Computed values

According to DFT (r2SCAN), a (110) thin film of ScSbSe (about 11 Å thick (on the ordered crystal's own axes), with In for the outermost Sc) has a WF of 3.74 eV.
According to optB88-vdW, the (010) face of intermetallic TiNbNi (space group Ima2) (6.1 Å film) has a WF of 3.28 eV.